Calculated properties

Task: estimate the HSE06 result for Si on Ga's site near the interface of Si3N4 on the polar faces of Al0.25Ga0.75N (3.2 Å into the Al0.25Ga0.75N from interface 1, the metal face, (0001), of Al0.25Ga0.75N against Si3N4) (remark: one site in one model; shallow levels aren't counted).
Answer: equilibrium trap charge state with the Fermi level at E_v of Al0.25Ga0.75N 1 e and lowest-energy charge state with the Fermi level at the Al0.25Ga0.75N CBM 0.00 e

Q: What does HISS give for interstitial H near SiO2 on polar Al0.25Ga0.75N faces (0.0 Å into the amorphous SiO2 from interface 2, the N face, (000-1), of Al0.25Ga0.75N against SiO2, bonded to 1 O at charge +1, bonded to 1 N at charge -1) (remark: one site in one model; shallow levels aren't counted; the H stays a proton, with its electrons on the stack's own atoms; its depth differs with its charge)?
A: The equilibrium trap charge state with the Fermi level at E_v of Al0.25Ga0.75N is 1 e and the lowest-energy charge state with the Fermi level at the Al0.25Ga0.75N CBM is -1 e.

Task: estimate the r²SCAN result for near-interface N vacancy in Al2O3/Al0.25Ga0.75N(0001) (4.0 Å into the Al0.25Ga0.75N from its (0001) gallium-face interface with Al2O3 (interface 1)) (remark: one site in one model; shallow levels aren't counted).
Answer: equilibrium trap charge state with the Fermi level at E_v of Al0.25Ga0.75N 3 e and lowest-energy charge state with the Fermi level at the Al0.25Ga0.75N CBM 0.00 e